Computed values

gaseous Sc(OMe), name: methoxoscandium by B2GP-PLYP-D3(BJ)//ωB97X-D3(BJ) (remark: not checked against measurements; spin-contaminated; not a one-electron transition, so may not be a spectrum's first strong band) -> vertical ionization potential 6.26 eV
gaseous XeF, name: xenon monofluoride by ωB97M-V//ωB97X-D3(BJ) (remark: not checked against measurements; spin-contaminated) -> vertical ionization potential 11.80 eV
gaseous MoCl3(OtBu), name: (tert-butoxo)trichloromolybdenum by r2SCAN-D4//ωB97X-D3(BJ) (remark: not checked against measurements) -> vertical ionization potential 7.83 eV, adiabatic ionization energy 7.53 eV, EA (vertical) 1.09 eV, adiabatic electron affinity (AEA) 2.02 eV, vertical electron detachment energy of the anion 2.77 eV
gaseous As(OMe)3, name: trimethoxyarsine by r2SCAN-D4//ωB97X-D3(BJ) (remark: not checked against measurements) -> vertical ionization potential 9.16 eV, adiabatic ionization energy 8.68 eV
gaseous PtCl3, name: platinum trichloride by r2SCAN-D4//ωB97X-D3(BJ) (remark: not checked against measurements) -> vertical ionization potential 9.90 eV, adiabatic ionization energy 9.65 eV, EA (vertical) 3.65 eV, adiabatic electron affinity (AEA) 3.82 eV, vertical electron detachment energy of the anion 3.90 eV
gaseous SiH(OMe)3, name: trimethoxysilane by r2SCAN-D4//ωB97X-D3(BJ) (remark: not checked against measurements) -> vertical ionization potential 9.66 eV, adiabatic ionization energy 9.23 eV
gaseous CuMe, name: methylcopper by ωB97M-V//ωB97X-D3(BJ) (remark: not checked against measurements) -> vertical ionization potential 8.71 eV, adiabatic ionization energy 8.58 eV, EA (vertical) 0.27 eV, adiabatic electron affinity (AEA) 0.31 eV, vertical electron detachment energy of the anion 0.34 eV
gaseous RuH(CO)4, name: tetracarbonylhydridoruthenium by B2GP-PLYP-D3(BJ)//ωB97X-D3(BJ) (remark: not checked against measurements) -> vertical ionization potential 7.90 eV, adiabatic ionization energy 7.02 eV, EA (vertical) 2.23 eV, adiabatic electron affinity (AEA) 2.86 eV, vertical electron detachment energy of the anion 3.73 eV
gaseous IrF2Cl2, name: dichlorodifluoroiridium by r2SCAN-D4//ωB97X-D3(BJ) (remark: not checked against measurements; an electronic state is unsure) -> vertical ionization potential 10.76 eV
gaseous SnMe2(SiH3), name: dimethyl(silyl)tin by CCSD(T)//ωB97X-D3(BJ) (remark: not checked against measurements) -> vertical ionization potential 7.26 eV, adiabatic ionization energy 6.47 eV, EA (vertical) 1.23 eV, adiabatic electron affinity (AEA) 1.95 eV, vertical electron detachment energy of the anion 2.45 eV
gaseous CCl2Br, name: bromodichloromethyl radical by r2SCAN-D4//ωB97X-D3(BJ) (remark: not checked against measurements) -> vertical ionization potential 8.34 eV, EA (vertical) 0.64 eV, adiabatic electron affinity (AEA) 2.03 eV, vertical electron detachment energy of the anion 3.03 eV
gaseous SnCl2(NHMe2), name: dichloro(dimethylamine)tin by PBE0-D3(BJ)//ωB97X-D3(BJ) (remark: not checked against measurements) -> vertical ionization potential 8.80 eV, adiabatic ionization energy 8.38 eV, adiabatic electron affinity (AEA) 0.77 eV, vertical electron detachment energy of the anion 2.04 eV
gaseous GaCl2I, name: dichloroiodogallium by PBE0-D3(BJ)//ωB97X-D3(BJ) -> vertical ionization potential 10.17 eV
gaseous ScCl3(C2H4), name: trichloro(ethylene)scandium by B2GP-PLYP-D3(BJ)//ωB97X-D3(BJ) (remark: not checked against measurements) -> vertical ionization potential 10.99 eV, adiabatic ionization energy (rearranged cation) 10.28 eV, EA (vertical) 0.97 eV, adiabatic electron affinity (AEA) 1.87 eV, vertical electron detachment energy of the anion 2.65 eV
gaseous GeMeBr2, name: dibromo(methyl)germanium by B2GP-PLYP-D3(BJ)//ωB97X-D3(BJ) (remark: not checked against measurements) -> vertical ionization potential 8.43 eV, adiabatic ionization energy 7.43 eV, EA (vertical) 2.08 eV, adiabatic electron affinity (AEA) 2.94 eV, vertical electron detachment energy of the anion 3.51 eV
gaseous SH(NEtMe), name: (ethylmethylamido)hydridosulfur by B2GP-PLYP-D3(BJ)//ωB97X-D3(BJ) (remark: not checked against measurements) -> vertical ionization potential 8.99 eV, adiabatic ionization energy 7.60 eV, adiabatic electron affinity (anion is a weakly bound complex of fragments) 0.13 eV, negative-ion vertical detachment energy (ion made up of loosely held fragments) 2.56 eV
gaseous B(AsH3), name: (arsine)boron by B2GP-PLYP-D3(BJ)//ωB97X-D3(BJ) (remark: not checked against measurements) -> vertical ionization potential 6.88 eV, adiabatic ionization energy 6.75 eV, EA (vertical) 0.36 eV, adiabatic electron affinity (anion is a weakly bound complex of fragments) 0.84 eV, negative-ion vertical detachment energy (ion made up of loosely held fragments) 0.93 eV
gaseous AlCl2(StBu), name: (tert-butanethiolato)dichloroaluminium by PBE0-D3(BJ)//ωB97X-D3(BJ) (remark: not checked against measurements) -> vertical ionization potential 9.31 eV, adiabatic ionization energy 8.78 eV, adiabatic electron affinity (AEA) 1.12 eV, vertical electron detachment energy of the anion 2.26 eV
gaseous HfCl2(OH)2, name: dichlorodihydroxohafnium by ωB97M-V//ωB97X-D3(BJ) (remark: not checked against measurements) -> vertical ionization potential 11.37 eV, adiabatic ionization energy 10.68 eV, adiabatic electron affinity (AEA) 0.20 eV, vertical electron detachment energy of the anion 2.09 eV
gaseous VO2Cl, name: chlorodioxovanadium by r2SCAN-D4//ωB97X-D3(BJ) (remark: not checked against measurements; the double hybrid and the other functionals disagree) -> vertical ionization potential 11.24 eV, adiabatic ionization energy 10.87 eV, vertical electron detachment energy of the anion 3.09 eV
gaseous Sn(O)Me2, name: dimethyloxotin by CCSD(T)//ωB97X-D3(BJ) (remark: not checked against measurements) -> vertical ionization potential 8.74 eV, adiabatic electron affinity (AEA) 1.18 eV, vertical electron detachment energy of the anion 2.02 eV
gaseous Hf(NMe2)(OH), name: (dimethylamido)(hydroxo)hafnium by r2SCAN-D4//ωB97X-D3(BJ) (remark: not checked against measurements) -> vertical ionization potential 6.07 eV, adiabatic ionization energy 5.66 eV, adiabatic electron affinity (AEA) 0.44 eV, vertical electron detachment energy of the anion 0.66 eV
gaseous TaF4(NHMe), name: tetrafluoro(methylamido)tantalum by B2GP-PLYP-D3(BJ)//ωB97X-D3(BJ) (remark: not checked against measurements) -> vertical ionization potential 10.44 eV, adiabatic ionization energy 9.33 eV, EA (vertical) 0.16 eV, adiabatic electron affinity (AEA) 0.67 eV, vertical electron detachment energy of the anion 1.32 eV
gaseous Mo(NtBu)H, name: (tert-butylimido)hydridomolybdenum by CCSD(T)//ωB97X-D3(BJ) (remark: not checked against measurements; spin-contaminated) -> vertical ionization potential 7.49 eV, EA (vertical) 0.84 eV